Computed values

HSE06//r²SCAN+rVV10 run on initially bare anatase TiO2(001), after replacing 10.9 O per nm² by 2 F each, 1.28 nm² cell (remark: a rebuilt layer, which a real surface needn't reach; the starting surface has a lower form) finished: E_HOMO of the slab's top half (vs. vacuum level) = -10.40 eV, vacuum-referenced CBM projected on the upper half of the slab = -6.48 eV
HSE06//r²SCAN+rVV10 run on InP (110) surface, bare before adsorption, with 24.5 × 10¹⁴ O atoms/cm² adsorbed, 1.47 nm² supercell (remark: a rebuilt layer, which a real surface needn't reach; r2SCAN+rVV10 missed its lab check on level shifts) finished: E_HOMO of the slab's top half (vs. vacuum level) = -7.68 eV, vacuum-referenced CBM projected on the upper half of the slab = -5.54 eV
HSE06//r²SCAN+rVV10 run on GaN (10-10) surface, bare before adsorption, with 8.1 × 10¹⁴ H atoms/cm² adsorbed, 0.99 nm² supercell finished: E_HOMO of the slab's top half (vs. vacuum level) = -6.61 eV, vacuum-referenced CBM projected on the upper half of the slab = -2.33 eV
HSE06//r²SCAN+rVV10 run on fluorinated α-Al2O3(0001), with 15.3 bridging F per nm², after adsorbing 5.8 HF per nm², 1.37 nm² cell (remark: a rebuilt layer, which a real surface needn't reach) finished: E_HOMO of the slab's top half (vs. vacuum level) = -8.71 eV, vacuum-referenced CBM projected on the upper half of the slab = -1.17 eV
r²SCAN+rVV10 run on hydroxylated monoclinic HfO2(001), with 7.6 bridging OH per nm², after adsorbing 0.9 HCl per nm², 1.05 nm² cell finished: E_HOMO of the slab's top half (vs. vacuum level) = -6.88 eV, vacuum-referenced CBM projected on the upper half of the slab = -2.29 eV
HSE06//r²SCAN+rVV10 run on Si(111) with a full OH monolayer on the surface Si atoms, after 0.9 nm⁻² of the OH have been replaced by Cl, 1.15 nm² supercell (remark: r2SCAN+rVV10 missed its lab check on level shifts) finished: E_HOMO of the slab's top half (vs. vacuum level) = -4.95 eV, vacuum-referenced CBM projected on the upper half of the slab = -3.40 eV
r²SCAN+rVV10 run on hydroxylated tetragonal SrTiO3(001) surface with SrO termination in reconstructed form, carrying OH that bridge two Sr and lattice OH, after 0.8 OH per nm² were exchanged for Br, 1.21 nm² supercell finished: E_HOMO of the slab's top half (vs. vacuum level) = -5.79 eV, vacuum-referenced CBM projected on the upper half of the slab = -3.22 eV
r²SCAN+rVV10 run on AlN(10-10), with one NH2 on each top Al and one H on each top N, after replacing 2.2 NH2 per nm² by Br, 0.93 nm² cell finished: E_HOMO of the slab's top half (vs. vacuum level) = -5.96 eV, vacuum-referenced CBM projected on the upper half of the slab = -1.59 eV